Compound, Space group, System, Theory, Remark, Result
Hf2Si2PI, #99, "neutral silicon vacancy defect, 24-atom cell, μ_i = μ_i(pure element)", PET-OMat-S (machine-learned potential), -, formation energy 2.1 eV
Mg2AsBr, #160, -, LDA, doubtful: it includes the strain energy of another functional's geometry, formation energy per atom -0.8 eV/atom